Calculated properties

* Y2Te3 in R-3m, compare: structure: RPBE against the same structure E − E_ref (RPBE, ref: lower-energy structure in the trial report) 47 meV atom⁻¹
* LuTaO4 in P21, #4, compare: structure: RPBE against the same structure E − E_ref (RPBE, ref: lower-energy structure in the trial report) 96 meV atom⁻¹
* La2SeS2 in P-3m1, #164, compare: structure: RPBE against the same structure E − E_ref (RPBE, ref: lower-energy structure in the trial report) -11 meV atom⁻¹
* BaLaAlO4 in I4mm, compare: structure: RPBE against the same structure E − E_ref (RPBE, ref: lower-energy structure in the trial report) 104 meV atom⁻¹
* LiTlO2 in I41/amd, #141, compare: structure: RPBE against the same structure E − E_ref (RPBE, ref: lower-energy structure in the trial report) 51 meV atom⁻¹
* PdBi2 in Pnnm, #58, compare: structure: RPBE against the same structure E − E_ref (RPBE, ref: lower-energy structure in the trial report) 61 meV atom⁻¹
* ScOs2 in Fd-3m, #227, compare: structure: RPBE against the same structure E − E_ref (RPBE, ref: lower-energy structure in the trial report) 69 meV atom⁻¹
* KAgS in P63/mmc, #194, compare: structure: RPBE against the same structure E − E_ref (RPBE, ref: lower-energy structure in the trial report) 101 meV atom⁻¹
* PbWO4 in I41/amd, #141, compare: structure: RPBE against the same structure E − E_ref (RPBE, ref: lower-energy structure in the trial report) -7 meV atom⁻¹